monoclinic HfO2 (P2_1/c, monoclinic), tin–carbon defect pair (Sn_Hf–C_O), charge +1, spin 1/2, on the O site with 3 Hf at a mean 2.08 Å, about C1 symmetry, nucleus: Sn with 5 O at 2.06 to 2.19 Å and 1 C at 2.14 Å, part of the defect, 2.14 Å from the atom with the most spin; DD-PBE0 on HSE06 geometries (remark: this charge is never the stable one); net unpaired spin inside the atomic Voronoi polyhedron -0.006 electrons